First-principles data

At the RPBE level, interstitial F at the coincidence interface of NiAl(110) with Ta-terminated WC-type TaN(0001) (one solute atom per 1.51 nm², matched at 13:20 surface cells, rotated by 16.1°, TaN strained by 1.5% and -0.6%) (remark: the same calculation in r2SCAN missed its lab check; an idealized interface, with no sites tried inside the TaN; the conductor would break within itself first) shows a solute-induced change in the work of separation per solute atom in the Rice-Wang model, solute on the NiAl side after fracture (negative = embrittling) of -2.43 eV.
According to r2SCAN, O at the Σ3 (112)[1-10] symmetric tilt grain boundary in fcc Rh (one solute atom per 0.71 nm²) (remark: only its sign was checked against measurements) has a free-surface minus interface segregation energy per solute atom (Rice-Wang, negative = embrittling), with the solute at its as-cleaved surface site of -2.05 eV and a change in work of separation per area, solute retained at the site exposed by cleavage of -0.46 J/m^2.
According to RPBE, Zn at the Σ17 (410)[001] symmetric tilt grain boundary in fcc Cu (one solute atom per 0.79 nm²) (remark: only its sign in r2SCAN was checked against measurements) has a free-surface minus interface segregation energy per solute atom (Rice-Wang, negative = embrittling), with the solute at its as-cleaved surface site of -0.04 eV.
At the PBEsol level, the (101) twin boundary of MnP-structure NiSi doped with C on an interstitial site (one solute atom per 1.01 nm²) (remark: not checked against measurements; the fracture surfaces are metastable) shows an effect of solute on work of separation, per solute atom, Rice-Wang (positive = cohesion-enhancing, negative = embrittling), ground-state solute site on either fracture surface of -0.80 eV.
According to r2SCAN, Mg at the coincidence interface of Mo(110) with β-Si3N4(0001) (one solute atom per 1.05 nm², matched at 15:2 surface cells, rotated by 19.5°, Si3N4 strained by 3.6% and 1.5%) (remark: this method missed its lab check; an idealized interface, with no sites tried inside the Si3N4; the fracture surfaces are metastable; includes a transfer of charge that parted faces wouldn't have) has a solute-induced change in the work of separation per solute atom in the Rice-Wang model, solute on the Si3N4 side after fracture (negative = embrittling) of -1.45 eV and a solute effect on work of separation, ΔW_sep per unit area, solute on the Si3N4 cleavage surface of -0.22 J/m^2.
According to PBEsol, interfacial S in the Ir(111)/Ti-TiN(111) coincidence interface (Ti-terminated TiN) (one solute atom per 1.02 nm², matched at 16:13 surface cells, rotated by 13.9°, TiN strained by 0.8% and 0.8%) (remark: the same calculation in r2SCAN missed its lab check; an idealized interface, with no sites tried inside the TiN; the conductor would break within itself first) has a solute-induced change in the work of separation per solute atom in the Rice-Wang model, solute on the TiN side after fracture (negative = embrittling) of -4.89 eV.
According to PBEsol, Ru substituting for Al at the Σ3 (112)[1-10] symmetric tilt grain boundary in CsCl-type IrAl (one solute atom per 0.88 nm²) (remark: not checked against measurements) has an effect of solute on work of separation, per solute atom, Rice-Wang (positive = cohesion-enhancing, negative = embrittling), ground-state solute site on either fracture surface of 0.26 eV.
According to RPBE, hydrogen at the coincidence-lattice interface of molybdenum (110) with the titanium-terminated (111) face of TiN (one solute atom per 0.98 nm², matched at 14:13 surface cells, rotated by 0.8°, TiN strained by 0.2% and -2.7%) (remark: the same calculation in r2SCAN missed its lab check; an idealized interface, with no sites tried inside the TiN) has a solute-induced change in the work of separation per solute atom in the Rice-Wang model, solute on the Mo side after fracture (negative = embrittling) of -0.35 eV.
At the r2SCAN level, Si at the (11-24)[1-100] symmetric tilt grain boundary in hcp Ru (one solute atom per 0.65 nm²) (remark: only its sign was checked against measurements; the host has moments that may be an artifact) shows a free-surface minus interface segregation energy per solute atom (Rice-Wang, negative = embrittling), with the solute at its as-cleaved surface site of -0.77 eV and a change in work of separation per area, solute retained at the site exposed by cleavage of -0.19 J/m^2.
At the RPBE level, Al substituting for Ti at the coincidence interface of C54 TiSi2(001) with Ta-terminated WC-type TaN(0001) (one solute atom per 1.38 nm², matched at 7:19 surface cells, rotated by 4.2°, TaN strained by -1.2% and -1.8%, with a the shortest axis and c the longest) (remark: the same calculation in r2SCAN missed its lab check; an idealized interface, with no sites tried inside the TaN; the conductor would break within itself first) shows a solute-induced change in the work of separation per solute atom in the Rice-Wang model, solute on the TiSi2 side after fracture (negative = embrittling) of -0.21 eV.
At the r2SCAN level, H at the coincidence interface of Cu(111) with Ta-terminated trigonal Ta2N(0001) (one solute atom per 0.72 nm², matched at 13:9 surface cells, rotated by 13.9°, Ta2N strained by -1.2% and -1.2%) (remark: this method missed its lab check; an idealized interface, with no sites tried inside the Ta2N; the conductor would break within itself first) shows a solute-induced change in the work of separation per solute atom in the Rice-Wang model, solute on the Cu side after fracture (negative = embrittling) of -0.25 eV and a W_sep(segregated) − W_sep(clean), solute on the Cu free surface of -0.06 J/m^2.
At the PBEsol level, interstitial O at the coincidence interface of B20 CoSi(001) with Ti-terminated TiN(111) (one solute atom per 1.15 nm², matched at 6:15 surface cells, rotated by 0°, TiN strained by 1.5% and -2.4%) (remark: the same calculation in r2SCAN missed its lab check; an idealized interface, with no sites tried inside the TiN; the interface was relaxed in a higher electronic state; the conductor would break within itself first) shows a solute-induced change in the work of separation per solute atom in the Rice-Wang model, solute on the TiN side after fracture (negative = embrittling) of -2.66 eV.
According to r2SCAN+rVV10, Cl substituting for Al at the coincidence interface of Al3Sc(111) with two sheets of graphene (one solute atom per 0.87 nm², matched at 3:16 surface cells, rotated by 30°, graphene strained by 1.8% and 1.8%) (remark: the same calculation in r2SCAN missed its lab check; an idealized interface, with no sites tried inside the graphene) has a solute-induced change in the work of separation per solute atom in the Rice-Wang model, solute on the Al3Sc side after fracture (negative = embrittling) of -0.65 eV and a solute effect on work of separation, ΔW_sep per unit area, solute on the Al3Sc cleavage surface of -0.12 J/m^2.
According to PBEsol, Sc at the Σ5 symmetric tilt grain boundary on the (210) plane with [001] tilt axis in fcc Ir (one solute atom per 0.83 nm²) (remark: only its sign in r2SCAN was checked against measurements; the fracture surfaces are metastable) has an effect of solute on work of separation, per solute atom, Rice-Wang (positive = cohesion-enhancing, negative = embrittling), ground-state solute site on either fracture surface of -0.79 eV.
According to RPBE, interstitial N at the coincidence interface of B20 CoSi(001) with Ru(0001) (one solute atom per 0.96 nm², matched at 5:15 surface cells, rotated by 11.6°, Ru strained by 2.5% and -1.4%) (remark: the same calculation in r2SCAN missed its lab check; an idealized interface, with no sites tried inside the Ru; the interface was relaxed in a higher electronic state; the host has moments that may be an artifact; the conductor would break within itself first) has a solute-induced change in the work of separation per solute atom in the Rice-Wang model, solute on the Ru side after fracture (negative = embrittling) of -1.99 eV.
According to PBEsol, substitutional Ru on the Cu sublattice at the Σ5 (310)/[001] STGB in θ-CuAl2 (one solute atom per 0.91 nm²) (remark: not checked against measurements) has an effect of solute on work of separation, per solute atom, Rice-Wang (positive = cohesion-enhancing, negative = embrittling), ground-state solute site on either fracture surface of 0.07 eV.